Computed values

Tl2HfSe3 (P21/m), (10-1) surface by r2SCAN+rVV10 -> surface energy γ 0.26 J/m²
Hf₅Sn₃B (P6₃/mcm) by r²SCAN -> shear modulus of elasticity 85 GPa, modulus of elasticity in tension 207 GPa